Formula  Symmetry  Theory  Formation energy [eV per atom]
LiCo6Ge6  P6/mmm  r2SCAN  -0.1
orthorhombic ReWZr  Imma, no. 74  r2SCAN  -0.3
MgCu2Ga3  P4/mmm  r2SCAN  0.0
tetragonal GaPt6Nb  P4/mmm, no. 123  r2SCAN  -0.6
CsAuCd2  R3m  vdW-DF3-opt2  -0.2
monoclinic Zn2Y3Pr  P21/m, no. 11  r2SCAN  -0.2
YHg  Pm-3m  revTPSS  -0.6
hexagonal V6Ca10O25  P-6, no. 174  r2SCAN  -3.1